Calculated properties

cadmium telluride (CdTe) in Pnma, (110) slab, t$_{film}$ = 7.9 Å | HSE06 | ⟨d$_{NN}$⟩ 2.778 Å | separation of the film's two opposite outermost atomic planes 7.291 Å | minimum interatomic distance 2.733 Å
Ti$_3$GaN(100) in P4/mbm, t$_{film}$ = 5.7 Å | r2SCAN | ⟨d$_{NN}$⟩ 2.101 Å | separation of the film's two opposite outermost atomic planes 4.718 Å | minimum interatomic distance 1.883 Å
ScInMnSe$_3$(110) in Cmcm, t$_{film}$ = 3.7 Å | PBEsol (remark: not the ground state) | ⟨d$_{NN}$⟩ 2.484 Å | separation of the film's two opposite outermost atomic planes 2.734 Å | minimum interatomic distance 2.365 Å
ScTaGa(001) in P4/nmm, t$_{film}$ = 14.9 Å | r2SCAN | ⟨d$_{NN}$⟩ 2.804 Å | separation of the film's two opposite outermost atomic planes 12.51 Å | minimum interatomic distance 2.776 Å